Simulation summary

r2SCAN on HSE06 geometries gives a substitutional Y impurity (YC) in carbon (Fd3̄m) (charge +2, spin 3/2, about C3v symmetry, nucleus: C with 4 C at 1.52 to 1.55 Å, 2.17 Å from the atom with the most spin, mean of 6 alike) (remark: the ground state is unsure) a net spin on the atom (in its Voronoi cell) of 0.044 electrons.
DD-PBE0 on HSE06 geometries gives Ca substituting for Sn (CaSn) in rutile tin dioxide (P4₂/mnm) (charge +1, spin 3/2, about Cs symmetry, nucleus: Sn with 6 O at 2.00 to 2.13 Å, 2.13 Å from the atom with the most spin) (remark: the ground state is unsure) a net spin on the atom (in its Voronoi cell) of -0.006 electrons.
r2SCAN on HSE06 geometries gives a complex of an interstitial Li atom and In substituting for Hf (Liᵢ–In_Hf) in monoclinic hafnium oxide (charge +1, spin 1/2, about C1 symmetry, nucleus: Hf with 7 O at 2.07 to 2.19 Å, 2.16 Å from the atom with the most spin) a net spin on the atom (in its Voronoi cell) of -0.015 electrons.
DD-PBE0 on HSE06 geometries gives a substitutional Cu impurity (CuGe) in germanium (at the measured lattice, charge 0, spin 1/2, about Cs symmetry, nucleus: Ge with 1 Cu at 2.30 Å and 3 Ge at 2.45 Å, 2.3 Å from the atom with the most spin) (remark: probably depends on the cell's size; sensitive to the k-mesh) a net spin on the atom (in its Voronoi cell) of 0.006 electrons.
DFT-HSE06 predicts that Pd substituting for Ti (PdTi) in rutile titanium dioxide (charge -1, spin 1/2, about D2h symmetry, nucleus: Ti with 6 O at 1.87 to 2.00 Å, 3.58 Å from the atom with the most spin, mean of 4 alike) has a net spin on the atom (in its Voronoi cell) of 0.026 electrons, a net p spin on the atom (in its PAW sphere) of 0.001 electrons and a net d spin on the atom (in its PAW sphere) of 0.026 electrons.
DFT-HSE06 gives a complex of an interstitial F atom and P substituting for Si (Fᵢ–P_Si) in 4H-silicon carbide (4H polytype, charge +1, spin 1/2, on the quasi-cubic site of Si, about C1 symmetry, nucleus: Si with 4 C at 1.87 to 1.89 Å, 4.39 Å from the atom with the most spin) (remark: this charge is never the stable one) a net spin on the atom (in its Voronoi cell) of 0.014 electrons, a net s spin on the atom (in its PAW sphere) of 0.002 electrons, a net p spin on the atom (in its PAW sphere) of 0.007 electrons and a net d spin on the atom (in its PAW sphere) of 0.002 electrons.
DD-PBE0 on HSE06 geometries gives O on As's site next to Sn on Ga's site in zinc-blende GaAs (F-43m) (charge +1, spin 1/2, about C3v symmetry, nucleus: As with 4 Ga at 2.44 to 2.46 Å, 4.81 Å from the atom with the most spin, mean of 3 alike) (remark: this charge is never the stable one) a net spin on the atom (in its Voronoi cell) of 0.001 electrons.
r2SCAN on HSE06 geometries predicts that a complex of O on the N site and F substituting for O (ON–FO) in disilicon dinitride oxide (Cmc2₁) (charge +1, spin 1/2, about C1 symmetry, nucleus: F with 1 Si at 1.66 Å, part of the defect, 2.15 Å from the atom with the most spin) (remark: this charge is never the stable one) has a net spin on the atom (in its Voronoi cell) of 0.122 electrons.
r2SCAN on HSE06 geometries predicts that Al substituting for Y (AlY) in cubic yttrium oxide (charge -1, spin 1/2, on the Y site with 6 O at a mean 2.28 Å, about C1 symmetry, nucleus: Y with 6 O at 2.22 to 2.38 Å, 3.83 Å from the atom with the most spin) has a net spin on the atom (in its Voronoi cell) of 0.095 electrons.
PBEsol on HSE06 geometries predicts that a complex of Sc substituting for Hf and Al substituting for Zr (ScHf–AlZr) in ordered Hf₀.₅Zr₀.₅O₂ (Pc) (polar orthorhombic phase, Hf and Zr in alternate (001) planes, charge -1, spin 1/2, about C1 symmetry, nucleus: Sc with 7 O at 2.04 to 2.41 Å, part of the defect, 2.41 Å from the atom with the most spin) (remark: this charge is never the stable one) has a net spin on the atom (in its Voronoi cell) of -0.005 electrons.
r2SCAN on HSE06 geometries gives a complex of Hf substituting for Si and C substituting for Si (HfSi–CSi) in beta-silicon nitride (charge +1, spin 1/2, about C1 symmetry, nucleus: Si with 4 N at 1.73 Å, 1.73 Å from the atom with the most spin) a net spin on the atom (in its Voronoi cell) of 0.005 electrons.
r2SCAN on HSE06 geometries predicts that a substitutional W impurity (WSi) in silicon (charge -1, spin 1/2, about D2d symmetry, nucleus: Si with 4 Si at 2.35 to 2.36 Å, 7.71 Å from the atom with the most spin, mean of 4 alike) has a net spin on the atom (in its Voronoi cell) of 0.002 electrons.
DD-PBE0 on HSE06 geometries predicts that Li on Ga's site next to Ti on Ga's site in beta-Ga2O3 (C2/m) (charge 0, spin 1/2, on the Ga site with 4 O at a mean 1.84 Å and the Ga site with 6 O at a mean 2.00 Å, about C1 symmetry, nucleus: Ga with 6 O at 1.92 to 2.08 Å, 2.01 Å from the atom with the most spin) has a net spin on the atom (in its Voronoi cell) of -0.006 electrons.
r2SCAN on HSE06 geometries gives a complex of Zn substituting for Ga and Zn substituting for Ga (ZnGa–ZnGa) in gallium phosphide (charge -1, spin 1/2, about C2v symmetry, nucleus: Ga with 4 P at 2.32 to 2.37 Å, 2.32 Å from the atom with the most spin, mean of 2 alike) (remark: probably depends on the cell's size) a net spin on the atom (in its Voronoi cell) of -0.001 electrons.
r2SCAN on HSE06 geometries predicts that Ag substituting for Si (AgSi) in zinc-blende Si₀.₅Ge₀.₅ (an ordered alloy, charge 0, spin 1/2, about Cs symmetry, nucleus: Ag with 4 Ge at 2.47 to 2.54 Å, part of the defect, 2.53 Å from the atom with the most spin) (remark: not the lowest state that a search found; not HSE06's ground state; may be spin-contaminated; sensitive to the k-mesh) has a net spin on the atom (in its Voronoi cell) of 0.131 electrons.
r2SCAN on HSE06 geometries gives a complex of Y substituting for Hf and Al substituting for Si (YHf–AlSi) in zircon-type hafnium silicate (charge -1, spin 1/2, about Cs symmetry, nucleus: Si with 4 O at 1.62 to 1.63 Å, 3.49 Å from the atom with the most spin, mean of 2 alike) a net spin on the atom (in its Voronoi cell) of -0.001 electrons.
DD-PBE0 on HSE06 geometries gives Mg on Al's site next to Y on Al's site in wurtzite AlN (P63mc) (charge 0, spin 1/2, about Cs symmetry, nucleus: Y with 5 N at 2.14 to 2.81 Å, part of the defect, 2.17 Å from the atom with the most spin) a net spin on the atom (in its Voronoi cell) of 0.049 electrons.
DFT-HSE06 predicts that a complex of P on the In site and P on the In site (PIn–PIn) in indium phosphide (charge +1, spin 1/2, about C1 symmetry, nucleus: P with 3 P at 2.24 to 2.27 Å, part of the defect, 5.02 Å from the atom with the most spin) (remark: this charge is never the stable one) has a net spin on the atom (in its Voronoi cell) of 0.003 electrons and a net p spin on the atom (in its PAW sphere) of 0.001 electrons.
PBEsol on HSE06 geometries gives Sb substituting for La (SbLa) in hexagonal lanthanum oxide (P3̄m1) (charge -1, spin 1/2, about Cs symmetry, nucleus: La with 7 O at 2.34 to 2.77 Å, 4.03 Å from the atom with the most spin, mean of 2 alike) (remark: this charge is never the stable one) a net spin on the atom (in its Voronoi cell) of 0.010 electrons.
r2SCAN on HSE06 geometries predicts that Au substituting for Ti (AuTi) in tetragonal strontium titanate (charge -2, spin 1/2, about C1 symmetry, nucleus: Ti with 6 O at 1.82 to 2.07 Å, 3.9 Å from the atom with the most spin) (remark: this charge is never the stable one; some of the distortion may be the host's own) has a net spin on the atom (in its Voronoi cell) of 0.034 electrons.
DD-PBE0 on HSE06 geometries predicts that a complex of Fe substituting for Ga and Cd substituting for Ga (FeGa–CdGa) in gallium nitride (charge 0, spin 2, about C1 symmetry, nucleus: Cd with 4 N at 2.16 to 2.24 Å, part of the defect, 3.2 Å from the atom with the most spin) has a net spin on the atom (in its Voronoi cell) of -0.007 electrons.
r2SCAN on HSE06 geometries predicts that a complex of Nb substituting for Zr and Cl substituting for O (NbZr–ClO) in monoclinic zirconia (P2₁/c) (charge 0, spin 1, on the O site with 3 Zr at a mean 2.09 Å, about C1 symmetry, nucleus: Nb with 6 O at 2.11 to 2.24 Å and 1 Cl at 2.36 Å, part of the defect and with the most spin) has a net spin on the atom (in its Voronoi cell) of 1.368 electrons.
PBEsol on HSE06 geometries predicts that Mn substituting for Ge (MnGe) in rutile germanium dioxide (charge -1, spin 2, about D2h symmetry, nucleus: Mn with 6 O at 1.92 to 2.04 Å, part of the defect and with the most spin) has a net spin on the atom (in its Voronoi cell) of 3.390 electrons.
DD-PBE0 on HSE06 geometries predicts that a complex of Li substituting for Zn and Ga on the Zn site (LiZn–GaZn) in IGZO (P2/m) (Ga and Zn ordered in rows, charge +1, spin 1/2, about C1 symmetry, nucleus: Ga with 5 O at 1.87 to 2.12 Å, 1.92 Å from the atom with the most spin) has a net spin on the atom (in its Voronoi cell) of -0.011 electrons.